Computed values

| crystal | symmetry | case | method | result |
|---|---|---|---|---|
| cubic CoNb | Pm-3m | - | DFT-r2SCAN | density 8.62 g/cm³; cohesive energy 5.71 eV/atom; states at Fermi level 0.368 per eV per atom |
| cubic PPtSb | P2_13 | (201) face | DFT-r2SCAN | surface energy 1.37 J/m2 |